Calculated properties

[MN12-SX] monoclinic C5 Fe1 O5 in C2/c, biaxial ε_∥ = +2.4%, (100) plane: theoretical bandgap energy = 4.8 eV